{"compound": "Sn2HfS5Se", "space_group": "Cm", "system": "[001] axis strained uniaxially by -4.5%", "method": "r²SCANh", "calculated band gap E_g [eV]": 1.48}
{"compound": "Sc3InY2O6", "space_group": "C2/m", "method": "HISS", "calculated band gap E_g [eV]": 0.00}
{"compound": "GaInAsP", "space_group": "Cc", "method": "LDA", "calculated band gap E_g [eV]": 0.53}
{"compound": "corundum Ir2O3", "method": "HSE06", "calculated band gap E_g [eV]": 2.62}
{"compound": "InGaZnO4", "space_group": "R3m", "system": "-3% biaxial strain in the (0001) plane", "method": "HSE06", "calculated band gap E_g [eV]": 2.98, "lab value": "unstrained InGaZnO4 (R-3m): band gap = 3.5 eV (single crystal)"}
{"compound": "MgGeAs2", "space_group": "Pna2_1", "method": "HISS", "calculated band gap E_g [eV]": 1.92}
{"compound": "GaInSb2", "space_group": "P-4m2", "method": "r²SCAN+D3(BJ)+SOC", "calculated band gap E_g [eV]": 0.00, "lab value": "Ga0.5In0.5Sb (alloy, F-43m): band gap = 0.34 eV"}
{"compound": "PdGe", "space_group": "P2_13", "method": "HSE12s", "calculated band gap E_g [eV]": 0.00}